Calculated properties

We ran vdW-DF-cx on Ag3Ir in Pm-3m (remark: doubtful: it includes the strain energy of another functional's geometry) and found that its energy of mixing from Ir and Ag in the Fm-3m structure is 433.3 meV/atom.